First-principles data

Within MS-PBEl, Pd4AgSn [C2/m] is found to have a N(E) within ~0.2 eV of EF of 0.420 states/eV per atom.